Formula	System	Theory	Remark	Apparent activation energy relative to the gas-phase reactant [eV]
reaction Ru(cymene)(tmm)* → Ru(tmm)* + cymene* on Ru(0001) precovered with 5.0 H per nm²	1.59 nm² cell, cymene: p-cymene, tmm: trimethylenemethane	optB88-vdW//rev-vdW-DF2	the same calculation in rev-vdW-DF2 missed its lab check on clean surfaces' barriers; the search may have missed a lower arrangement of the layer; any barrier to entering the layer is left out; the saddle is mainly another motion than the bond's breaking	-0.70
reaction Ir(EtCp)(cod)* → Ir(EtCp)* + cod* on Ir(111) precovered with 5.6 CO per nm²	1.61 nm² cell, cod: 1,5-cyclooctadiene	RPBE//rev-vdW-DF2	the barrier may be too high, as the path starts above the reactants' lowest state; DFT didn't follow the whole path	4.38